surface-hydroxylated m-HfO2(-111) (2.3 OH_t and 2.3 OH_br per nm²), Hf atom (bonded to 4 O, and to 2 O of the surface) of intact adsorbed Hf(OMe)4, θ = 0.76 nm⁻² / HSE06 ΔSCF on r²SCAN+rVV10 geometries (remark: not checked against measurements; a bond of the surface opens; less sure for a transition metal in a compound) / core-level Hf 4f7/2 binding-energy shift (relative to Hf bonded to 4 O in gaseous Hf(OMe)4): -0.10 eV